Computed values

| Formula | Space group | Case | Functional | Result |
|---|---|---|---|---|
| LaPt4Zn2 | I4/mmm, #139 | - | DFT-LDA | density of states within about 0.2 eV of the Fermi level 0.498 states/eV per atom |
| NiTe | R-3m, #166 | +2% [1-100] uniaxial strain, lateral dimensions fixed | DFT-LDA | density of states within about 0.2 eV of the Fermi level 0.692 states/eV per atom; mean Fermi velocity 4.964 10⁵ m/s |
| Ti3In | P4/mmm | - | HSE | density of states within about 0.2 eV of the Fermi level 0.577 states/eV per atom; mean Fermi velocity 3.904 10⁵ m/s |
| Y2Cu3In | Cm | - | GGA-PBEsol | density of states within about 0.2 eV of the Fermi level 0.602 states/eV per atom; shear modulus (Hill average) 25.85 GPa; Young's modulus (Hill average) 70.61 GPa; Drude plasma energy (mean over directions) 3.638 eV; resistivity times mean free path, ρλ (mean over directions) 15.24 10⁻¹⁶ Ω m²; Poisson's ratio (Hill average) 0.366 |
| BaCu2Al | R-3m, #166 | +0.75% uniaxial deformation along [0001] | r2SCAN+D3(BJ) | density of states within about 0.2 eV of the Fermi level 0.475 states/eV per atom; mean Fermi velocity 6.094 10⁵ m/s |
| ZrRuAuZn | Pmmm, #47 | keeping the ZrRuRhZn lattice | HISS | density of states within about 0.2 eV of the Fermi level 0.481 states/eV per atom; mean Fermi velocity 4.277 10⁵ m/s |
| TaO | P4/nmm, #129 | keeping the VO lattice | LDA (VWN) | density of states within about 0.2 eV of the Fermi level 0.365 states/eV per atom; mean Fermi velocity 6.878 10⁵ m/s |
| W2Mo2Ru3Pt | Cmm2, #35 | - | optB88-vdW | density of states within about 0.2 eV of the Fermi level 0.964 states/eV per atom |